Simulation summary

CuTaNbSb3 [I2_12_12_1, #24] by DFT (PBEsol) → formation energy -0.17 eV/atom
NbPt3Se6Te2 [P3m1, #156] by SOGGA (remark: doubtful: it includes the strain energy of another functional's geometry) → formation energy -0.43 eV/atom
InNbO4 (indium orthoniobate) [P2/c, #13] by SevenNet-0 (machine-learned potential) → formation energy -2.21 eV/atom
MnCo2Ni9 [P4/mmm] by PET-OMat-S (machine-learned potential) → formation energy -0.03 eV/atom
Ca3Y3As2PS3 [Cm, #8] by DFT (PBEsol) → formation energy -1.83 eV/atom
ordered Bi2Te1.5S1.5 [Cm, #8] by r²SCAN+D3(BJ) → formation energy -0.32 eV/atom
MnAu14Sn [P4/mmm] by r2SCAN meta-GGA → formation energy -0.04 eV/atom
CaZnSn4 [Immm] by PET-OMat-S (machine-learned potential) → formation energy -0.21 eV/atom